DFT results

formula; symmetry; functional; energy of mixing from SnGe and SnSi in the R3m structure [meV/atom]
ordered Sn0.5Si0.3Ge0.2; R3m, rhombohedral; GFN1-xTB (tight binding); -21.51